First-principles data

When the (0001) surface plane of calcium trifluoromethanesulfonate (space group R3̄) is calculated with r2SCAN+rVV10, the valence band maximum below the vacuum level is 8.26 eV.
We ran r2SCAN+rVV10 on BiTeOF7 (space group P21) and found that its self-trapped electron level depth is 3.28 eV, its stabilization energy due to electron self-trapping is 1.53 eV and its electron self-trapping energy at a metal or metalloid site is 1.53 eV.
When Bi₂InTe₃ (space group P3̄m1) is calculated with r2SCAN+rVV10, the calculated band-gap energy is 0.00 eV.
When the (011̄5) surface plane of Zn₂InS₄ (space group R3̄m) is calculated with r2SCAN+rVV10, the specific surface energy is 0.29 J m⁻².
When Ba3Hf2TaNbO12 (space group Cmme) is calculated with HSE06, the E_f is -3.24 eV per atom.
When Fr3K2CuSb2 (space group R-3m) is calculated with r2SCAN+rVV10, the E_f is -0.47 eV per atom.
We ran r2SCAN on the (110) surface plane of ScTi₂N₃ (space group I4/mmm) and found that its specific surface energy is 1.38 J m⁻².
We ran r2SCAN+rVV10 on the (110) surface plane of Li₂P₂Se₆ (space group C2/m) (remark: perhaps lowered by a distortion) and found that its specific surface energy is 0.24 J m⁻².
When Mg₇Ge₉O₂₄ (space group P2) is calculated with r2SCAN, the E_f is -2.22 eV per atom.
We ran r2SCAN on Sc₂Ru₄SnTe (space group P4/mmm) and found that its mass per unit volume is 9.59 g cm⁻³, its energy relative to competing phases is 67 meV atom⁻¹, its cohesion energy is 5.40 eV per atom and its density of states at the Fermi level is 0.05 per eV per atom.
When Mo₂B₉P₁₃ (space group R3m) is calculated with HSE06, the calculated band-gap energy is 0.66 eV.
We ran r2SCAN on La₃Ge₂ (space group R3̄) and found that its E_f is -0.86 eV per atom.